DFT results

* Mn(O2)(OH)2·4H2O (C2/c, No. 15): HSE06+D3 volume 8.6 Å³/atom
* V6SiB (Pmc21, No. 26): r2SCAN volume 12.3 Å³/atom
* Mn6Ga6AlSi5 (P4mm), double counting: fixed, bands: pbesol, kelvin: 600: PBEsol+DMFT at 600 K with a fixed double counting magnetic ions' share of the states at the poorer edge of the gap by DMFT, taken as 0 if there is no gap or a wide band sets it 0.00 %, mean lasting moment of the Mn atoms by DMFT 0.32 μB
* Ni2InAlO5 (P21, No. 4): r²SCAN+U magnetic moment 0.06 μB/atom